r2SCAN gives a neutral Ta vacancy in GaTaO4 (Pnc2) (24-atom cell, from the pure elements) a formation energy E_f of 18.0 eV.

PBEsol gives MgZnSiO4 (Cm) (remark: doubtful) a mh* (harmonic average over directions) of 3.045 m₀.